| formula | space group | functional | result |
|---|---|---|---|
| Sc6CoCu5 | Immm | r²SCAN | formation energy -0.27 eV/atom |
| Zr₂ZnC | #166 | r²SCAN | mean Bader basin volume (Zr) 14.3 Å³; mean Bader basin volume (Zn) 23.6 Å³; mean Bader basin volume (C) 14.5 Å³ |